{"formula": "L12 Pt3Cu", "xc": "r²SCAN", "formation enthalpy [eV atom⁻¹]": -0.13}
{"formula": "AuBO2", "sg": "I-42d", "xc": "GGA-PBEsol", "incompressibility [GPa]": 223}
{"formula": "ordered HgS0.5Se0.5", "sg": "R3m", "xc": "Stillinger-Weber (force field)", "cell volume per atom [Å³ per atom]": 26.6}
{"formula": "K4SiCN4", "sg": "C2/m", "xc": "PET-OMat-S (machine-learned potential)", "cell volume per atom [Å³ per atom]": 21.0}
{"formula": "InGa2P3", "sg": "Cc", "xc": "GGA-PBEsol", "remark": "doubtful", "mean high-frequency relative permittivity": 10.97, "static refractive index n(0) averaged over directions": 3.313}
{"formula": "CdHgSeTe", "sg": "P3m1", "xc": "GGA-PBEsol", "remark": "without LO-TO splitting", "top zone-centre optical mode [1/cm]": 178}
{"formula": "EuAgSeF", "sg": "P4/nmm", "case": "under uniaxial strain of +1% in the [110] direction", "xc": "PBEsol+U", "magnetic moment per atom [μB/atom]": 1.75}
{"formula": "ordered W0.25Mo0.75S2", "sg": "P-6m2", "xc": "GFN1-xTB (tight binding)", "remark": "doubtful: it relaxed to a cell whose proportions differ from the given one's by over 8%", "lowest zone-center optical phonon frequency (negative if imaginary) [1/cm]": 13.82}
{"formula": "ordered RbMgAs0.5Sb0.5", "sg": "P4mm", "xc": "optPBE-vdW", "C13 [GPa]": 13.70, "C33 [GPa]": 34.70, "C44 [GPa]": 10.30, "Hill-averaged Poisson ratio": 0.241, "aggregate compressional wave velocity VP [km s⁻¹]": 3.470, "shear sound speed (polycrystalline) [km s⁻¹]": 2.027}
{"formula": "Cr3WSb8", "sg": "P422", "case": "(110) in-plane biaxial strain of -3.6%, no out-of-plane cell relaxation", "xc": "r2SCAN+rVV10", "electronic density of states near the Fermi level (within about 0.4 eV) [states/eV per atom]": 0.472, "degree of spin polarisation around EF [%]": 27.52, "largest single-site spin moment (m_max) [μB]": 3.367, "energy relative to the unstrained structure [meV/atom]": 31.01, "mean in-plane stress σ∥ (positive = tensile) [GPa]": -5.460}
{"formula": "AsSAt", "sg": "P21/m", "xc": "GGA-PBEsol", "remark": "doubtful", "orientationally averaged effective hole mass (harmonic average) [m_0]": 0.192}
{"formula": "ZrMo2N3", "sg": "P-6m2", "xc": "HSE06", "cell volume per atom [Å³ per atom]": 10.4}